Computed values

C9H8BrNO [P-1], at 2 GPa by r2SCAN+D3(BJ) → maximum distance from C to its first-shell neighbors 1.499 Å, volumetric change -10.11 %
orthorhombic Zn<sub>2</sub>LaGeC [Cmcm], biaxial ε<sub>∥</sub> = +0.8%, (001) plane by r2SCAN → maximum distance from C to its first-shell neighbors 1.970 Å, strain perpendicular to the (001) plane -0.693 %
orthorhombic C<sub>5</sub>H<sub>3</sub>I<sub>2</sub>N [Fmm2], [100] axis strained uniaxially by +1.5% by HSE06+D3 → maximum distance from C to its first-shell neighbors 1.386 Å, mean transverse strain ε<sub>trans</sub> -0.121 %
orthorhombic AgCNS [Pnnm], [001] axis strained uniaxially by -2% by r2SCAN → maximum distance from C to its first-shell neighbors 1.172 Å, mean transverse strain ε<sub>trans</sub> 0.504 %
monoclinic C<sub>4</sub>Se<sub>6</sub> [P2<sub>1</sub>/c], at 1 GPa by rVV10 → maximum distance from C to its first-shell neighbors 1.902 Å, volumetric change -5.178 %
CO2 [Pbcn], at 2 GPa by HSE06+D3 → maximum distance from C to its first-shell neighbors 1.161 Å, volumetric change -15.59 %
chrysene (C<sub>18</sub>H<sub>12</sub>), at 2 GPa by HSE06+D3 → maximum distance from C to its first-shell neighbors 1.439 Å, volumetric change -11.09 %
C6H9N3S2 [P21], -3% biaxial strain in the (001) plane by rVV10 → maximum distance from C to its first-shell neighbors 1.686 Å, strain perpendicular to the (001) plane 0.166 %
orthorhombic C<sub>4</sub>H<sub>12</sub>Si [Pnma], at 2 GPa by HSE06+D3 → maximum distance from C to its first-shell neighbors 1.090 Å, volumetric change -14.99 %
triclinic C<sub>4</sub>H<sub>4</sub>GaI<sub>3</sub>N<sub>2</sub> [P-1], biaxial ε<sub>∥</sub> = -3.6%, (010) plane by r2SCAN+D3(BJ) → maximum distance from C to its first-shell neighbors 1.082 Å
monoclinic C<sub>4</sub>H<sub>4</sub>N<sub>8</sub>O<sub>2</sub> [P2<sub>1</sub>/c], at 6 GPa by r2SCAN+D3(BJ) → maximum distance from C to its first-shell neighbors 1.406 Å, volumetric change -16.48 %
triclinic C<sub>9</sub>H<sub>5</sub>N [P-1], at 1 GPa by r2SCAN+D3(BJ) → maximum distance from C to its first-shell neighbors 1.408 Å, volumetric change -7.649 %